Simulation summary

According to vdW-DF-cx, Zn substituting for Ni in Na2NiH4 [I4/mmm] (1 in 9) (remark: doubtful: it includes the strain energy of another functional's geometry) has a substitution energy E_sub of 0.50 eV.
According to r2SCAN meta-GGA, the Ag(Ni) defect in Tb₂NiAs₂ (terbium nickel arsenide) [P6₃/mmc, hexagonal] (on 1 of 6 sublattice sites) has a substitution energy E_sub of 0.91 eV.
According to GGA-PBEsol, the P(S) defect (next to 4 Cd) in Cd₃HgS₄ (cadmium mercury sulfide) [P4̄m2, tetragonal] (on 1 of 16 sublattice sites) has a substitution energy E_sub of 2.26 eV.
According to GGA-PBEsol, Pb substituting for Na in CsNa2H3 [Immm] (1 in 18) has a substitution energy E_sub of 2.11 eV.